First-principles data

Ba2Cu3Ga in Pmm2 by r2SCAN+SOC → electronic DOS in a window of about ±0.2 eV centered on the Fermi energy 0.635 states/eV per atom
MoReSSe3 in P3m1, No. 156 by LDA → electronic DOS in a window of about ±0.2 eV centered on the Fermi energy 0.584 states/eV per atom
ReW2TaP4 in P-6m2, No. 187 by r2SCAN → electronic DOS in a window of about ±0.2 eV centered on the Fermi energy 0.443 states/eV per atom
CuPdCa in Imma, No. 74 by optPBE-vdW → electronic DOS in a window of about ±0.2 eV centered on the Fermi energy 0.304 states/eV per atom
GaGeBi in R-3m, No. 166 by LDA → electronic DOS in a window of about ±0.2 eV centered on the Fermi energy 0.166 states/eV per atom, G_Hill 25.33 GPa, modulus of elasticity (Hill average) 65.23 GPa, elastic constant C11 84.08 GPa, elastic constant C12 37.65 GPa, elastic constant C13 27.79 GPa
AgIrTi4 in P4/mmm, No. 123 by HSE06 → electronic DOS in a window of about ±0.2 eV centered on the Fermi energy 0.341 states/eV per atom
MoTiN in P4/nmm, No. 129 by HISS → electronic DOS in a window of about ±0.2 eV centered on the Fermi energy 0.341 states/eV per atom
SrPdMg in P-6m2, on the lattice of SrPdIn by r2SCAN → electronic DOS in a window of about ±0.2 eV centered on the Fermi energy 0.422 states/eV per atom, mean Fermi velocity ⟨v_F⟩ 6.716 10⁵ m/s, ħω_p (directional average) 4.803 eV, Drude ħω_p (ab-plane component) 5.200 eV, bare c-axis plasma frequency ω_p,c 3.892 eV, orientation-averaged ρλ product 16.81 10⁻¹⁶ Ω m²